a Sc$_2$Co$_3$Ga(10$\bar{1}$0) slab [P6$_3$/mmc] (4.3 Å film) was studied in HSE06, where its computed bandgap energy equals 0.00 eV.

a Ba$_2$SH$_2$(11$\bar{2}$0) slab [P$\bar{3}$m1] (8.9 Å film) was studied in HSE06, where its computed bandgap energy equals 3.32 eV.

Within HSE06, Zn4STe3 [I-42m] is found to have a computed bandgap energy of 2.20 eV.

an In$_2$GaP$_2$As(100) slab [I$\bar{4}$m2] (6.1 Å film) was studied in HSEsol, where its computed bandgap energy equals 0.81 eV.

Ca$_4$Cu$_3$AgTe$_4$F$_4$ [I$\bar{4}$2m] was studied in HSE06, where its computed bandgap energy equals 2.56 eV.

Within HISS+SOC, a CaBiO$_2$I(100) slab [I4mm] (6.0 Å film) is found to have a computed bandgap energy of 1.36 eV.

a Sc$_2$SiSe(11$\bar{2}$0) slab [R$\bar{3}$m] (11.3 Å film) was studied in HSE06, where its computed bandgap energy equals 0.00 eV.

The (11-20) surface of GaAl3N2P2 [P3m1] (8.7 Å film) was studied in PBEsol+D3(BJ), where its computed bandgap energy equals 1.00 eV.